compound, space group, system, theory, work function Φ [eV]
CoPdSi2, P21/m, "(010) surface, 8.2 Å film", PBE, 4.60